First-principles data

Within r²SCAN+rVV10, KBCl4 in P2_1/m, monoclinic is found to have a m*_DOS (electrons) of 0.64 m₀, a conduction band effective density of states N_c at 300 K of 1.3e+19 cm^-3, an energy difference between the first and second conduction bands of 0.26 eV, a hole mass of 5.0 m₀, a valence-band density-of-states effective mass of 7.7 m₀ and a N_v at 300 K of 5.3e+20 cm^-3.

Within r2SCAN meta-GGA, K2Pt(PO4)2 in P-3 is found to have a m*_DOS (electrons) of 34 m₀, a conduction band effective density of states N_c at 300 K of 4.9e+21 cm^-3, an energy difference between the first and second conduction bands of 0.00 eV, a hole mass of 11 m₀, a valence-band density-of-states effective mass of 18 m₀ and a N_v at 300 K of 2e+21 cm^-3.

Within r2SCAN meta-GGA, K3Ho2ScO6 in C2/m is found to have a m*_DOS (electrons) of 1.4 m₀, a conduction band effective density of states N_c at 300 K of 4e+19 cm^-3, an energy difference between the first and second conduction bands of 0.72 eV, a hole mass of 2.1 m₀, a valence-band density-of-states effective mass of 4.0 m₀ and a N_v at 300 K of 2e+20 cm^-3.

Cs3K2PuF9 in P-3m1, trigonal was studied in r2SCAN meta-GGA, where its m*_DOS (electrons) equals 21 m₀, its conduction band effective density of states N_c at 300 K equals 2.4e+21 cm^-3, its gap to the next-higher conduction band in the same spin channel equals 0.65 eV, its E_CBM(opposite spin) − E_CBM equals 0.95 eV, its valence-band density-of-states effective mass equals 22 m₀ and its N_v at 300 K equals 2.6e+21 cm^-3.

Within r2SCAN meta-GGA, K2Cd2PoO6 in C2/m is found to have a m*_DOS (electrons) of 0.52 m₀, a conduction band effective density of states N_c at 300 K of 9.4e+18 cm^-3, an energy difference between the first and second conduction bands of 3.12 eV, a hole mass of 6.3 m₀, a valence-band density-of-states effective mass of 11 m₀ and a N_v at 300 K of 9.6e+20 cm^-3.

InCrSnCl6 in P312, trigonal was studied in r²SCAN+U+rVV10, where its m*_DOS (electrons) equals 5.0 m₀, its conduction band effective density of states N_c at 300 K equals 2.8e+20 cm^-3, its gap to the next-higher conduction band in the same spin channel equals 0.05 eV, its hole mass equals 1.7 m₀, its valence-band density-of-states effective mass equals 1.9 m₀ and its N_v at 300 K equals 6.7e+19 cm^-3.

Within r²SCAN+rVV10, CsAgGa2Cl8 in P-3, trigonal is found to have a m*_DOS (electrons) of 0.48 m₀, a conduction band effective density of states N_c at 300 K of 8.3e+18 cm^-3, an energy difference between the first and second conduction bands of 0.95 eV, a hole mass of 8.9 m₀, a valence-band density-of-states effective mass of 13 m₀ and a N_v at 300 K of 1.1e+21 cm^-3.

NaRaScSi2O7 in P21/m was studied in r2SCAN meta-GGA, where its m*_DOS (electrons) equals 0.49 m₀, its conduction band effective density of states N_c at 300 K equals 8.6e+18 cm^-3, its energy difference between the first and second conduction bands equals 0.24 eV, its hole mass equals 2.7 m₀, its valence-band density-of-states effective mass equals 3.1 m₀ and its N_v at 300 K equals 1.4e+20 cm^-3.

Within r²SCAN+U, RbNa2UCl6 in R3, rhombohedral is found to have a m*_DOS (electrons) of 3.3 m₀, a conduction band effective density of states N_c at 300 K of 1.5e+20 cm^-3, a gap to the next-higher conduction band in the same spin channel of 0.01 eV, an E_CBM(opposite spin) − E_CBM of 0.25 eV, a valence-band density-of-states effective mass of 36 m₀ and a N_v at 300 K of 5.5e+21 cm^-3.

Within r²SCAN+rVV10, SbH3SO4F6 in P-1, triclinic is found to have a m*_DOS (electrons) of 1.0 m₀, a conduction band effective density of states N_c at 300 K of 2.6e+19 cm^-3, an energy difference between the first and second conduction bands of 0.53 eV, a valence-band density-of-states effective mass of 27 m₀, a N_v at 300 K of 3.6e+21 cm^-3 and an E(VB) − E(VB−1) of 0.00 eV.

Within r2SCAN meta-GGA, Na3Eu(CO3)3 in Ama2, orthorhombic is found to have a m*_DOS (electrons) of 7.8 m₀, a conduction band effective density of states N_c at 300 K of 5.4e+20 cm^-3, a gap to the next-higher conduction band in the same spin channel of 0.00 eV, an E_CBM(opposite spin) − E_CBM of 3.99 eV, a hole mass of 7.6 m₀ and a valence-band density-of-states effective mass of 3.7 m₀.

Within r2SCAN meta-GGA, LiAgPdF6 in P-31c, trigonal is found to have a m*_DOS (electrons) of 14 m₀, a conduction band effective density of states N_c at 300 K of 1.4e+21 cm^-3, an energy difference between the first and second conduction bands of 0.00 eV, a hole mass of 3.4 m₀, a valence-band density-of-states effective mass of 13 m₀ and a N_v at 300 K of 1.2e+21 cm^-3.

xanthiosite (Ni3(AsO4)2) in P21/c was studied in r²SCAN+U, where its m*_DOS (electrons) equals 0.39 m₀, its conduction band effective density of states N_c at 300 K equals 6.2e+18 cm^-3, its gap to the next-higher conduction band in the same spin channel equals 0.69 eV, its hole mass equals 9.6 m₀, its valence-band density-of-states effective mass equals 8.6 m₀ and its N_v at 300 K equals 6.3e+20 cm^-3.

Within r2SCAN meta-GGA, Cs2SbF5 in Cmcm is found to have a m*_DOS (electrons) of 2.3 m₀, a conduction band effective density of states N_c at 300 K of 8.8e+19 cm^-3, an energy difference between the first and second conduction bands of 0.13 eV, a hole mass of 16 m₀, a valence-band density-of-states effective mass of 11 m₀ and a N_v at 300 K of 9.1e+20 cm^-3.

RbClF2 in P6_3/mmc, hexagonal was studied in r2SCAN meta-GGA, where its m*_DOS (electrons) equals 1.6 m₀, its conduction band effective density of states N_c at 300 K equals 5.3e+19 cm^-3, its energy difference between the first and second conduction bands equals 0.40 eV, its hole mass equals 7.5 m₀, its valence-band density-of-states effective mass equals 11 m₀ and its N_v at 300 K equals 9e+20 cm^-3.

Pr3TaO7 in Cmcm, orthorhombic was studied in r2SCAN meta-GGA, where its m*_DOS (electrons) equals 8.0 m₀, its conduction band effective density of states N_c at 300 K equals 5.6e+20 cm^-3, its energy difference between the first and second conduction bands equals 0.21 eV, its hole mass equals 1.9 m₀, its valence-band density-of-states effective mass equals 2.5 m₀ and its N_v at 300 K equals 9.7e+19 cm^-3.